MACE-MPA-0 (machine-learned potential) predicts that TiMo3 [Fm-3m] (+1% biaxial strain in the (111) plane) has a V/N of 16 Å3/atom.